First-principles data

Task: estimate the r2SCAN result for Sc3CoRh2 (P4/mmm).
Answer: density of states at the Fermi level 0.31 per eV per atom

Task: estimate the r2SCAN result for BaAlSn (Pnma).
Answer: density of states at the Fermi level 0.25 per eV per atom

Task: estimate the r2SCAN result for Mg₆Rh₅ (Immm).
Answer: density of states at the Fermi level 0.46 per eV per atom

Q: What does r2SCAN give for Fe₂Cu₂Al₃ (Cmmm)?
A: The density of states at the Fermi level is 0.27 per eV per atom.

Q: What does r2SCAN give for HfTi2Ni2 (P4/mbm)?
A: The density of states at the Fermi level is 0.94 per eV per atom.

Task: estimate the r2SCAN result for CaPt₂Ga₅ (Immm).
Answer: density of states at the Fermi level 0.25 per eV per atom

Task: estimate the r2SCAN result for Eu₃TiO₆ (Cmc2₁).
Answer: density of states at the Fermi level 1.02 per eV per atom

Q: What does r2SCAN give for Ti₁₂RhAl₃ (P4/mmm)?
A: The density of states at the Fermi level is 1.08 per eV per atom.